Simulation summary

| formula | space group | measured | method | remark | formation energy [eV per atom] |
|---|---|---|---|---|---|
| CaLi2In | Fm-3m | - | optB88-vdW | doubtful: it includes the strain energy of another functional's geometry | -0.3 |
| WC-type TaC | No. 187 | TaC (NaCl type, Fm-3m): formation enthalpy = -34.2 kcal/mol (298 K) | PET-OMat-S (machine-learned potential) | - | -0.2 |
| Cs2ThAu2Te4 | No. 12 | - | r2SCAN | - | -1.1 |
| Rb2CAs2 | C2/m | - | r2SCAN | - | -0.1 |
| TaNbCN | No. 186 | - | LDA | - | -1.2 |
| MoRuCu | No. 107 | - | HSE06 | doubtful: it includes the strain energy of another functional's geometry | 0.2 |
| Ru3Zn2Si | No. 65 | - | r2SCAN | - | -0.2 |
| CuAlF6 | No. 148 | - | PBEsol+D3(BJ) | doubtful: it includes the strain energy of another functional's geometry | -2.3 |
| CaZnSbH | No. 166 | - | PBEsol | - | -0.5 |
| Rb5BrI4 | I4/mmm | - | PET-MAD-S 1.6 (machine-learned potential) | - | -1.9 |
| Ag2CdGeTe4 | No. 121 | - | PET-OMAD-S (machine-learned potential) | - | -0.1 |
| Ta2Mn2Ir3Rh | No. 69 | - | PBEsol | - | -0.5 |
| Hf3SnSe6Te2 | No. 10 | - | HSE06+D3(BJ) | - | -1.1 |
| Ga5P3Se3 | No. 25 | - | LDA | - | -0.5 |
| TaWMoC3 | No. 146 | - | r2SCAN | - | -0.2 |
| WMoRuPt | Pmmm | - | OFR2 | - | -0.2 |